Calculated properties

Task: estimate the r2SCAN+D4 result for N2S4O4 (space group P1).
Answer: mass density 2.22 g cm⁻³ and formation energy ΔEcp relative to the most competing phases 340 meV per atom